Simulation summary

r2SCANh gives Cu16CdGa6ZrB8S32 (space group I-4) a theoretical bandgap energy of 1.6 eV.

r2SCAN+rVV10 predicts that a (0001) slab of Bi3PbTe6 (space group R-3m, rhombohedral) has a γ_surf of 0.2 J/m².

DFT-r2SCAN gives NaSbO2 (space group C2/c, monoclinic) a volume of 15 Å^3/atom.

RPBE gives a (112) slab of SnNi2Co2Mn2Ge (space group P-4m2, tetragonal) (remark: on (112), next to Co, Mn and Ni) an E_ads(dissociated CO, adjacent fragments, RPBE) of -0.79 eV.

DFT-r2SCAN gives Zn2Mo2Ti5C6 (space group R3m, rhombohedral) an E_form of -0.7 eV/atom.

r2SCAN+U gives Fe13O20 (space group P21/c) (element: O) an E_f(V_O) at the surface of 2.12 eV.

DFT-r2SCAN gives Co3CsO6 (space group Cmcm, orthorhombic) an incompressibility of 73 GPa.

LDA against the same mixture relaxed again gives Ta4Ag3Al4C2 (space group P-3m1) (compare: mixture) a LDA energy relative to the mixture of competing phases of 24 meV/atom.

r2SCANh predicts that V5O9 (space group P-1, triclinic) has a theoretical minimum direct band gap of 1.31 eV, a density of 4.27 g cm⁻³ and an energy above the convex hull of competing phases of 90 meV/atom. Experiment gives it a band gap of 0.2 eV.

DFT-r2SCAN predicts that Al2Ru3Co5 (space group P4/mmm, tetragonal) has a theoretical bandgap energy of 0.0 eV.

DFT-r2SCAN gives a (201) slab of TaIn3O7 (space group C222_1, orthorhombic) (remark: perhaps lowered by a distortion) a γ_surf of 0.9 J/m².

DFT-HSE06 gives CdNa2GeO4 (space group I-42m, tetragonal) a theoretical bandgap energy of 3.5 eV.

r2SCAN+rVV10 gives the point defect Va(Cu) (q = 0) in MoCuCsTe4 (space group I-4, tetragonal) (μ_Cu at the Cu-rich limit) a formation energy E_f of 1.2 eV.

DFT-r2SCAN gives the point defect He(i) in Al12Pd7 (space group Cm, monoclinic) a ΔM_tot of the cell on adding one He atom of 0.00 μB.

DFT-HSE06 predicts that InNaTe2 (space group I4/mcm, tetragonal) has a theoretical bandgap energy of 1.4 eV.

DFT-r2SCAN predicts that rock-salt YSe has a net magnetization of 0.0 Bohr magnetons per atom.

DFT-r2SCAN gives SnKRbO3 (space group C2/c, monoclinic) a density of 4.32 g cm⁻³, an energy above the convex hull of competing phases of -3 meV/atom and a crystal binding energy relative to isolated atoms of 3.98 eV/atom.

DFT-r2SCAN predicts that Zr8Sc7CuN16 (space group P-3m1, trigonal) has a net magnetization of 0.0 Bohr magnetons per atom.

an optimally tuned hybrid (PBE-based) gives Ta2SrBaO7 (space group Immm, orthorhombic) a short-range HFX fraction α_SR (tuned) of 24.8 % and a Wannier spread Ω of the orbital used for tuning of 1.23 Å².

DFT-r2SCAN predicts that the (210) surface of ScC (space group Pnma) (remark: on (210), next to Sc) has an energy of dissociatively adsorbed H2 with adjacent fragments, using the r²SCAN functional of -2.37 eV.

DFT-r2SCAN predicts that ZnRa2TeO6 (space group Fm-3m, cubic) has a volume of 14 Å^3/atom.

DFT-r2SCAN gives a (210) slab of barite-type BeSrF4 an ionization potential (IP) of 9.1 eV.

the study of a defect (r2SCAN, against HSE06's band edges) gives the point defect Te(I) in Al2PI3 (space group I-42d, tetragonal) a defect formation energy (DFE) with E_F at the center of the band gap, under defect-favoring growth conditions of 0.61 eV.

DFT-PBEsol predicts that VHfSi (space group Pnma, orthorhombic) has a density of 9.17 g cm⁻³, an energy above the convex hull of competing phases of 20 meV/atom and a DOS(E_F) of 0.66 per eV per atom.

the study of a defect in HSE06 (on r2SCAN's structures) gives the point defect Mg(Li) in antifluorite Li2O a dopant donor level below the CBM (HSE06) of 0.49 eV and a HSE06 trap depth of the deepest defect level, relative to the nearest band edge of 0.49 eV.

r2SCAN+rVV10 gives NaLaSe2 (space group C2/m) a net magnetization of 0.0 Bohr magnetons per atom.

DFT-r2SCAN predicts that Rh7Ta4Hf2Sb7 (space group P1, triclinic) has a density of 10.68 g cm⁻³, an energy above the convex hull of competing phases of 6 meV/atom and a crystal binding energy relative to isolated atoms of 5.72 eV/atom.

r2SCAN+rVV10 gives BeZn3Se4 (space group P-43m, cubic) an incompressibility of 71 GPa.

DFT-PBEsol predicts that Al5Nb2HfMgSc (space group R-3m, rhombohedral) has a shear modulus G of 79 GPa and a tensile modulus of 192 GPa.

DFT-r2SCAN gives Cd2Cu3Ge (space group P4_132, cubic) a net magnetization of 0.0 Bohr magnetons per atom.

DFT-r2SCAN gives LaBaSiN3 (space group Cmce, orthorhombic) a r2SCAN electronic dielectric constant of 6.25.

r2SCAN+rVV10 gives BiRuO7Se (space group P-3, trigonal) a volume of 14 Å^3/atom.